Computed values

Crystal, Space group, Method, Volume [Å³/atom]
AgCs3F7, No. 127, r2SCAN, 21